Calculated properties

Q: What does r2SCAN give for a Zn atom (with a share of the trapped electrons; neighbours O at 2.07, 2.12 and 2.16 Å; nearest metal Ga at 2.61 Å; 1.68 Å from the defect) at an O vacancy holding one H (charge -1; as H on metal; the missing O was bonded to 2 Ga and 1 Zn; nearest metals Ga at 1.6 Å, Zn at 1.7 Å, Ga at 2.1 Å, Ga at 3.1 Å and Zn at 3.5 Å) in amorphous InGaZnO4 (cooled at 3 K/ps) (remark: such values missed their lab check; a learned potential made the glass; it may ionize in a larger cell; metals trap two of the electrons, and in HSE06 such forms are almost never as stable as charge +1; the sign means little, as η is near 1)?
A: The nuclear quadrupole coupling constant C_Q of ⁶⁷Zn is -16.0 MHz and the η_Q is 0.92.

Q: What does HSE06 on r²SCAN geometries give for a Zn atom (bonded to 3 O and 1 H; to 4 O without the defect; 1.65 Å from the defect) at interstitial H (charge -1; as H on metal; nearest metals Zn at 1.6 Å, Zn at 1.6 Å, In at 2.7 Å, Zn at 3.1 Å and Zn at 3.2 Å) in a-InGaZnO (In:Ga:Zn = 1:3:6) (remark: such values missed their lab check; a learned potential made the glass; usually not the lowest form at this charge; includes a lasting rearrangement of the glass)?
A: The nuclear quadrupole coupling constant C_Q of ⁶⁷Zn is -13.2 MHz.

Q: What does LAK on r²SCAN geometries give for a Zn atom (bonded to 4 O; 3.33 Å from the defect) at an O vacancy holding one H (charge -1; as H on metal; the missing O was bonded to 1 Ga and 3 Zn; nearest metals Zn at 1.4 Å, Zn at 1.9 Å, Zn at 2.0 Å, Ga at 2.3 Å and Zn at 3.3 Å) in amorphous Ga-Zn-O with Ga:Zn = 1:5 (remark: such values missed their lab check; a learned potential made the glass; it may ionize in a larger cell; metals trap two of the electrons, and in HSE06 such forms are almost never as stable as charge +1)?
A: The nuclear quadrupole coupling constant C_Q of ⁶⁷Zn is 24.4 MHz.

Q: What does r2SCAN give for a Zn atom (neighbours O at 1.86, 1.87 and 1.89 Å; nearest metal Zn at 3.18 Å; 2.5 Å from the defect) at interstitial H (charge +1; as a hydroxyl; nearest metals Zn at 2.5 Å, In at 2.6 Å, In at 2.7 Å, In at 2.9 Å and In at 3.2 Å) in a-InGaZnO (In:Ga:Zn = 2:1:1) (remark: such values missed their lab check; a learned potential made the glass)?
A: The nuclear quadrupole coupling constant C_Q of ⁶⁷Zn is 51.3 MHz and the η_Q is 0.11.

Task: estimate the r2SCAN result for a Zn atom (neighbours O at 1.96, 1.99 and 2.08 Å; H at 1.61 Å; nearest metal Zn at 2.89 Å; 1.61 Å from the defect) at an O vacancy holding one H (charge -1; as H on metal; the missing O was bonded to 1 In and 2 Zn; nearest metals Zn at 1.9 Å, Zn at 2.2 Å, In at 2.4 Å, In at 2.8 Å and Zn at 3.1 Å) in a-InGaZnO (In:Ga:Zn = 2:1:3) (remark: such values missed their lab check; a learned potential made the glass; it may ionize in a larger cell; metals trap two of the electrons, and in HSE06 such forms are almost never as stable as charge +1).
Answer: nuclear quadrupole coupling constant C_Q of ⁶⁷Zn 22.7 MHz and η_Q 0.79

Q: What does LAK on r²SCAN geometries give for a Zn atom (bonded to 4 O; 3.89 Å from the defect) at an O vacancy (charge +2; the missing O was bonded to 4 Zn; nearest metals Zn at 1.9 Å, Zn at 2.0 Å, Zn at 2.1 Å, Zn at 2.5 Å and Zn at 2.9 Å) in amorphous In-Zn oxide (In:Zn = 1:5) (remark: such values missed their lab check; a learned potential made the glass)?
A: The nuclear quadrupole coupling constant C_Q of ⁶⁷Zn is 22.9 MHz.

Task: estimate the r2SCAN result for a Zn atom (neighbours O at 1.85, 1.89 and 1.92 Å; nearest metal Zn at 2.77 Å; 2.44 Å from the defect) at an O vacancy (charge +2; the missing O was bonded to 1 In and 3 Zn; nearest metals Zn at 2.4 Å, Zn at 2.4 Å, Zn at 2.4 Å, In at 2.6 Å and Zn at 3.1 Å) in a-InGaZnO (In:Ga:Zn = 1:1:4) (remark: such values missed their lab check; a learned potential made the glass; includes a lasting rearrangement of the glass).
Answer: nuclear quadrupole coupling constant C_Q of ⁶⁷Zn 54.8 MHz and η_Q 0.36

Task: estimate the LAK on r²SCAN geometries result for a Zn atom (bonded to 4 O; to 5 O without the defect; 2.45 Å from the defect) at an O vacancy (charge +2; the missing O was bonded to 2 In and 2 Zn; nearest metals Zn at 1.8 Å, Zn at 2.4 Å, In at 2.6 Å, Zn at 2.6 Å and In at 2.7 Å) in amorphous In-Zn oxide (In:Zn = 1:3) (remark: such values missed their lab check; a learned potential made the glass).
Answer: nuclear quadrupole coupling constant C_Q of ⁶⁷Zn 22.1 MHz

Task: estimate the r²SCAN with semicore states result for a Zn atom (bonded to 4 O at 1.91 to 2.07 Å) in a-InGaZnO (In:Ga:Zn = 2:2:1) (non-defective cell, melt-quench realization 8) (remark: such values missed their lab check; a learned potential made the glass).
Answer: nuclear quadrupole coupling constant C_Q of ⁶⁷Zn 19.8 MHz

Task: estimate the r²SCAN with semicore states result for a Zn atom (bonded to 4 O at 1.87 to 2.03 Å) in amorphous In-Ga-Zn oxide (In:Ga:Zn = 4:2:3) (defect-free, quenched sample 3) (remark: such values missed their lab check; a learned potential made the glass).
Answer: nuclear quadrupole coupling constant C_Q of ⁶⁷Zn -18.0 MHz

Q: What does r2SCAN give for a Zn atom (bonded to 5 O at 1.93 to 2.18 Å) in a-InGaZnO (In:Ga:Zn = 3:2:1) (non-defective cell, melt-quench realization 2) (remark: such values missed their lab check; a learned potential made the glass)?
A: The nuclear quadrupole coupling constant C_Q of ⁶⁷Zn is 25.7 MHz and the η_Q is 0.77.

Task: estimate the HSE06 on r²SCAN geometries result for a Zn atom (bonded to 4 O; 3.76 Å from the defect) at interstitial H (charge +1; as a hydroxyl; nearest metals Ga at 2.4 Å, Zn at 2.5 Å, Zn at 2.6 Å, Zn at 2.8 Å and Ga at 2.9 Å) in a-InGaZnO (In:Ga:Zn = 1:1:2) (remark: such values missed their lab check; a learned potential made the glass).
Answer: nuclear quadrupole coupling constant C_Q of ⁶⁷Zn -25.0 MHz

Task: estimate the LAK on r²SCAN geometries result for a Zn atom (bonded to 4 O at 1.88 to 2.13 Å) in amorphous In-Ga-Zn oxide (In:Ga:Zn = 2:1:2) (defect-free, quenched sample 1) (remark: such values missed their lab check; a learned potential made the glass; the sign means little, as η is near 1).
Answer: nuclear quadrupole coupling constant C_Q of ⁶⁷Zn 41.8 MHz

Task: estimate the HSE06 on r²SCAN geometries result for a Zn atom (bonded to 4 O at 1.95 to 2.06 Å) in amorphous In-Zn-O with In:Zn = 1:2 (non-defective cell, melt-quench realization 2) (remark: such values missed their lab check; a learned potential made the glass).
Answer: nuclear quadrupole coupling constant C_Q of ⁶⁷Zn 19.3 MHz

Q: What does HSE06 on r²SCAN geometries give for a Zn atom (bonded to 4 O; 3.71 Å from the defect) at interstitial H (charge +1; as a hydroxyl; nearest metals Ga at 2.4 Å, Zn at 2.5 Å, Ga at 2.7 Å, Ga at 2.8 Å and Zn at 2.8 Å) in amorphous Ga-Zn-O with Ga:Zn = 2:1 (remark: such values missed their lab check; a learned potential made the glass)?
A: The nuclear quadrupole coupling constant C_Q of ⁶⁷Zn is -30.3 MHz.

Q: What does HSE06 on r²SCAN geometries give for a Zn atom (bonded to 4 O; 3.53 Å from the defect) at an O vacancy holding one H (charge -1; as H on metal; the missing O was bonded to 1 In and 2 Ga; nearest metals Ga at 2.0 Å, In at 2.1 Å, Ga at 2.2 Å, Ga at 2.6 Å and Ga at 3.4 Å) in amorphous In-Ga-Zn oxide (In:Ga:Zn = 2:3:1) (remark: such values missed their lab check; a learned potential made the glass; it may ionize in a larger cell; metals trap two of the electrons, and in HSE06 such forms are almost never as stable as charge +1; the sign means little, as η is near 1)?
A: The nuclear quadrupole coupling constant C_Q of ⁶⁷Zn is 19.9 MHz.

Q: What does LAK on r²SCAN geometries give for a Zn atom (bonded to 5 O; to 4 O without the defect; 3.62 Å from the defect) at an O vacancy holding two H (charge 0; as two H on metals; the missing O was bonded to 1 In, 2 Ga and 1 Zn; nearest metals Ga at 1.8 Å, Ga at 2.1 Å, In at 2.1 Å, Zn at 2.6 Å and Zn at 3.6 Å) in amorphous In-Ga-Zn oxide (In:Ga:Zn = 1:2:1) (remark: such values missed their lab check; a learned potential made the glass; the sign means little, as η is near 1)?
A: The nuclear quadrupole coupling constant C_Q of ⁶⁷Zn is -22.6 MHz.

Task: estimate the LAK on r²SCAN geometries result for a Zn atom (bonded to 4 O; 2.97 Å from the defect) at an O vacancy holding one H (charge +1; as H on metal; the missing O was bonded to 1 In, 1 Ga and 2 Zn; nearest metals Ga at 1.7 Å, In at 2.2 Å, Zn at 2.9 Å, Zn at 3.0 Å and Zn at 3.0 Å) in a-InGaZnO (In:Ga:Zn = 3:1:2) (remark: such values missed their lab check; a learned potential made the glass; includes a lasting rearrangement of the glass).
Answer: nuclear quadrupole coupling constant C_Q of ⁶⁷Zn 28.4 MHz

Task: estimate the HSE06 on r²SCAN geometries result for a Zn atom (bonded to 4 O; 2.24 Å from the defect) at an O vacancy holding one H (charge -1; as H on metal; the missing O was bonded to 1 In and 3 Zn; nearest metals Zn at 1.6 Å, Zn at 1.8 Å, In at 2.0 Å, Zn at 2.2 Å and Zn at 3.1 Å) in a-InGaZnO (In:Ga:Zn = 5:1:6) (remark: such values missed their lab check; a learned potential made the glass; it may ionize in a larger cell; metals trap two of the electrons, and in HSE06 such forms are almost never as stable as charge +1).
Answer: nuclear quadrupole coupling constant C_Q of ⁶⁷Zn -29.6 MHz

Task: estimate the r2SCAN result for a Zn atom (neighbours O at 1.92, 1.95 and 1.98 Å; H at 1.74 Å; nearest metal In at 3.21 Å; 1.74 Å from the defect) at an O vacancy holding two H (charge 0; as two H on metals; the missing O was bonded to 3 In and 1 Zn; nearest metals In at 2.0 Å, In at 2.5 Å, Zn at 2.5 Å, In at 2.7 Å and In at 2.8 Å) in amorphous In-Ga-Zn oxide (In:Ga:Zn = 5:1:3) (remark: such values missed their lab check; a learned potential made the glass; includes a lasting rearrangement of the glass; the sign means little, as η is near 1).
Answer: nuclear quadrupole coupling constant C_Q of ⁶⁷Zn -15.1 MHz and η_Q 0.90

Q: What does LAK on r²SCAN geometries give for a Zn atom (bonded to 4 O at 1.92 to 1.99 Å) in a-InGaZnO (In:Ga:Zn = 1:3:2) (non-defective cell, melt-quench realization 7) (remark: such values missed their lab check; a learned potential made the glass)?
A: The nuclear quadrupole coupling constant C_Q of ⁶⁷Zn is 9.7 MHz.

Task: estimate the r2SCAN result for a Zn atom (bonded to 5 O; to 4 O without the defect; 3.72 Å from the defect) at interstitial H (charge -1; as H on metal; nearest metals Zn at 1.6 Å, Zn at 1.6 Å, Zn at 2.6 Å, Zn at 2.8 Å and Zn at 3.5 Å) in amorphous Ga-Zn-O with Ga:Zn = 1:2 (remark: such values missed their lab check; a learned potential made the glass; usually not the lowest form at this charge; includes a lasting rearrangement of the glass).
Answer: nuclear quadrupole coupling constant C_Q of ⁶⁷Zn 40.4 MHz and η_Q 0.34

Q: What does LAK on r²SCAN geometries give for a Zn atom (bonded to 4 O; 3.11 Å from the defect) at interstitial H (charge -1; as H on metal; nearest metals Zn at 1.6 Å, In at 2.1 Å, In at 2.3 Å, Zn at 2.6 Å and Zn at 3.1 Å) in amorphous In-Zn-O with In:Zn = 1:1 (remark: such values missed their lab check; a learned potential made the glass; usually not the lowest form at this charge; includes a lasting rearrangement of the glass)?
A: The nuclear quadrupole coupling constant C_Q of ⁶⁷Zn is -25.0 MHz.